First-principles data

| formula | space group | method | remark | total magnetic moment per atom [μB per atom] |
|---|---|---|---|---|
| VSe5 | Cmcm | r2SCAN+rVV10 | - | 0.00 |
| B8O | Cm | r2SCAN | - | 0.00 |
| Sr2La2Cr3SbO12 | C2/m | r2SCAN | the magnetic order is undecided | 0.15 |
| Sc4SbTe3 | P6_3/mmc | r2SCAN | - | 0.00 |
| Cs2Cu2TiSe4 | P42/mcm | r2SCAN | - | 0.00 |
| Pt3Te2 | Cmcm | r2SCAN | - | 0.00 |
| Sr6CuAg | P-31c | r2SCAN | - | 0.00 |
| Zn2TeSe | I-42d | HSE06 | - | 0.00 |
| Mg4Nb6O19 | I23 | r2SCAN+rVV10 | - | 0.00 |
| Zn2SiTe4 | I-42m | HSEsol | - | 0.00 |
| Ba4P2O | P2_1/c | r2SCAN | - | 0.00 |
| ZrSnTe | P4/nmm | r2SCAN | - | 0.00 |